Simulation summary

a shorted capacitor of monoclinic (P21/c) HfO2 (001) between Ru(0001) electrodes, 8 cation planes thick, clamped to the polar phase's lattice, twofold axis a along the polar phase's long axis, hcp Ru strained to fit the film, abrupt single-domain model, at the narrower of its two interfaces by r2SCAN+rVV10 (remark: not checked against measurements; the electrode is strained by up to 6.4%) -> areal density of contacts from the film's O to the electrode's Ru 11.5 per nm², shortest length of contacts from the film's O to the electrode's Ru 2.12 Å, mean length of contacts from the film's O to the electrode's Ru 2.21 Å, areal density of contacts from the film's Hf to the electrode's Ru 25.5 per nm², shortest length of contacts from the film's Hf to the electrode's Ru 2.87 Å, mean length of contacts from the film's Hf to the electrode's Ru 3.28 Å